Simulation summary

With RPBE on rescaled r²SCAN geometries, we obtain for a free-standing 0.8 nm diameter [111] nanowire of cubic Rh [Fm-3m] (24-atom repeat unit) a density of states at the Fermi level of 1.72 states/(eV atom). With LDA on PBEsol geometries, we obtain for randomly placed Ti vacancies in hexagonal Ti5Si3 [P6_3/mcm] (10% of Ti sites, equivalent to 6.2 per 100 total lattice sites) a density of states at the Fermi level of 0.64 states/(eV atom). With r²SCAN on PBEsol geometries, we obtain for antisite disorder in tetragonal Al3Ta [I4/mmm] (D0₂₂ structure, long-range order parameter S = 0.00, with 1 for perfect order and 0 for a random alloy) (remark: a cell changed shape, which a film might not allow) a density of states at the Fermi level of 0.44 states/(eV atom) and an energy above the perfect crystal of 0.241 eV/atom. With r2SCAN meta-GGA, we obtain for a free-standing 1.1 nm thick (111) film of TiN [Fm-3m] (9 atomic layers, both faces Ti-terminated) (remark: magnetic here, unlike the bulk, perhaps spuriously) a density of states at the Fermi level of 0.459 states/(eV atom). Calculations on a free-standing 0.8 nm thick (110) film of cubic CoAl [Pm-3m] (4 monolayers) with RPBE on rescaled PBEsol geometries yield a density of states at the Fermi level of 0.768 states/(eV atom). With r2SCAN meta-GGA, we obtain for a free-standing 1.17 nm thick (110) film of cubic Ta [Im-3m] (5 atomic planes, ordered array of 6.5 O adatoms per nm² on the upper surface) a density of states at the Fermi level (per atom of the conductor) of 1.22 states/(eV atom). With LDA on PBEsol geometries, we obtain for randomly placed interstitial N atoms in cubic Mo [Im-3m] (N_defects/N_sites = 12.0/100) a density of states at the Fermi level of 0.70 states/(eV atom). With r²SCAN on PBEsol geometries, we obtain for randomly placed Si vacancies in orthorhombic IrSi [Pnma] (24% of Si sites, equivalent to 12.0 per 100 total lattice sites) (remark: a cell changed shape, which a film might not allow) a density of states at the Fermi level of 0.36 states/(eV atom). With r²SCAN on PBEsol geometries, we obtain for randomly placed Co vacancies in CoSi2 [Fm-3m] (2.9 per 100 lattice sites, or 9% of the Co sites) a density of states at the Fermi level of 0.29 states/(eV atom). Calculations on a free-standing 0.64 nm thick (110) film of cubic IrAl [Pm-3m] (3 atomic planes, ordered array of 7.9 O adatoms per nm² on the upper surface) with PBEsol on rescaled r²SCAN geometries yield a density of states at the Fermi level (per atom of the conductor) of 0.453 states/(eV atom). With RPBE on rescaled r²SCAN geometries, we obtain for a free-standing 0.63 nm diameter [001] nanowire of tetragonal WSi2 [I4/mmm] (W6Si12 per period, 18 atoms in total) a density of states at the Fermi level of 0.641 states/(eV atom). Calculations on randomly placed Al atoms on Ti sites in orthorhombic Al2Ti [Cmmm] (19% of Ti sites, equivalent to 6.2 per 100 total lattice sites) with LDA on PBEsol geometries yield a density of states at the Fermi level of 0.51 states/(eV atom). Calculations on randomly placed Cl atoms on C sites in cubic TiC [Fm-3m] (6% of C sites, equivalent to 2.9 per 100 total lattice sites) with r²SCAN on PBEsol geometries yield a density of states at the Fermi level of 0.18 states/(eV atom). With DFT (PBEsol), we obtain for randomly placed Si vacancies in NbSi2 [P6222] (12.2 per 100 lattice sites, or 18% of the Si sites) (remark: many defects may have changed form on relaxing; not fully relaxed) a density of states at the Fermi level of 0.48 states/(eV atom). Calculations on a free-standing 4.97 nm thick (0001) film of hexagonal Os [P6_3/mmc] (23 monolayers) with PBEsol + non-self-consistent spin-orbit coupling on rescaled r²SCAN geometries yield a density of states at the Fermi level of 0.670 states/(eV atom). Calculations on randomly placed Si atoms on Ti sites in hexagonal Ti [P6_3/mmc] (N_defects/N_sites = 3.1/100) with DFT (PBEsol) yield a density of states at the Fermi level of 0.97 states/(eV atom).